Crystal	Space group	System	Theory	Remark	Result
monoclinic CoPtAl$_2$	No. 4	-	GGA-PBEsol	-	density of states N(E) averaged over approximately E$_F$ ± 0.4 eV 0.634 states/eV per atom; spin polarization near E$_F$ -24.06 %; isotropic shear modulus μ (Hill approximation) 75.58 GPa; VRH-averaged elastic modulus E 198.9 GPa; ω$_{max}$(Γ) of the simulation cell 393.4 cm-1; largest local magnetic moment (spin contribution) 0.564 μB
AuAl	Pnma	-	N12	-	density of states N(E) averaged over approximately E$_F$ ± 0.4 eV 0.242 states/eV per atom
monoclinic Mn$_2$CoS$_5$O	No. 8	-	rVV10	-	density of states N(E) averaged over approximately E$_F$ ± 0.4 eV 0.547 states/eV per atom; spin polarization near E$_F$ 29.46 %; largest local magnetic moment (spin contribution) 2.700 μB; mixing enthalpy with respect to C2/m Mn$_2$CoO$_6$ and C2/m Mn$_2$CoS$_6$ 59.73 meV/atom
cubic SrPd$_4$In	No. 216	substitutional Co on the Pd site (Co$_{\mathrm{Pd}}$), substituted fraction x = 1/16	r²SCAN	-	density of states N(E) averaged over approximately E$_F$ ± 0.4 eV 0.416 states/eV per atom; spin polarization near E$_F$ -12.02 %; total spin moment per cell 2.439 μB; largest local magnetic moment (spin contribution) 2.068 μB
tetragonal TiWRu$_3$Co$_3$	No. 99	substitutional Hf on the Ti site (Hf$_{\mathrm{Ti}}$), substituted fraction x = 1/4	r²SCAN	-	density of states N(E) averaged over approximately E$_F$ ± 0.4 eV 1.051 states/eV per atom
tetragonal La$_2$Ni$_2$GeSi	No. 99	neutral antisite Ni on the Ge sublattice (Ni$_{\mathrm{Ge}}$), 24-site supercell	GGA-PBEsol	-	density of states N(E) averaged over approximately E$_F$ ± 0.4 eV 0.837 states/eV per atom
Hf2Ti2BiSb	I4mm	In substituting for Sb, 1 in 5	HSE	-	density of states N(E) averaged over approximately E$_F$ ± 0.4 eV 0.493 states/eV per atom
cubic Laves phase PuIr$_2$	-	-	HISS	doubtful: the cells may be in different spin or electronic states, so their differences needn't come from the stated change	density of states N(E) averaged over approximately E$_F$ ± 0.4 eV 0.945 states/eV per atom; spin polarization near E$_F$ 49.19 %; largest local magnetic moment (spin contribution) 4.575 μB
orthorhombic GeSi$_3$C$_3$Sn	No. 38	-	r2SCAN-L	-	density of states N(E) averaged over approximately E$_F$ ± 0.4 eV 0.082 states/eV per atom
Ca2MgAg3	P-3m1	-	r²SCAN	-	density of states N(E) averaged over approximately E$_F$ ± 0.4 eV 0.485 states/eV per atom
Ru3CuAl4	P4/mmm	Zn substituting for Al, 25% Zn	r2SCAN+rVV10	-	density of states N(E) averaged over approximately E$_F$ ± 0.4 eV 0.572 states/eV per atom
Au4SiSb11Se12	Cm	-	r²SCAN	-	density of states N(E) averaged over approximately E$_F$ ± 0.4 eV 0.310 states/eV per atom
tetragonal BaNb$_7$O$_9$	No. 123	substitutional Cl on the O site (Cl$_{\mathrm{O}}$) (site 1 of 4), substituted fraction x = 1/18	HSE	-	density of states N(E) averaged over approximately E$_F$ ± 0.4 eV 0.159 states/eV per atom
tetragonal Cu$_2$InO$_4$	No. 88	neutral antisite Cu on the In sublattice (Cu$_{\mathrm{In}}$), 28-site supercell	BEEF-vdW	-	density of states N(E) averaged over approximately E$_F$ ± 0.4 eV 0.425 states/eV per atom; spin polarization near E$_F$ 9.89 %; total spin moment per cell 1.024 μB; largest local magnetic moment (spin contribution) 0.247 μB
tetragonal Zr$_3$Ti$_2$Ag	No. 123	-	WC	-	density of states N(E) averaged over approximately E$_F$ ± 0.4 eV 1.118 states/eV per atom
monoclinic AuCu$_7$Sn$_8$	No. 10	substitutional Bi on the Sn site (Bi$_{\mathrm{Sn}}$) (site 3 of 3), substituted fraction x = 1/16	HSE	-	density of states N(E) averaged over approximately E$_F$ ± 0.4 eV 0.292 states/eV per atom